compound & space group & system & functional & remark & result \\
\hline
AlScBaB$_2$O$_7$ & R3 & - & DFT (PBEsol) & doubtful: it includes the strain energy of another functional's geometry & formation energy -2.94 eV/atom \\
Bi$_3$SbTe$_6$ & - & sheet & HSE06@PBE & - & calculated band gap 1.27 eV \\
W2MoSi6 & C2/m & (100) surface, 15.7 Å film & DFT (PBEsol) & - & surface energy 2.75 J/m2 \\
GeSb2Te4 & - & In substituting for Ge in a sheet, 1 in 4 & DFT-LDA & doubtful: it includes the strain energy of another functional's geometry & substitution energy -0.21 eV \\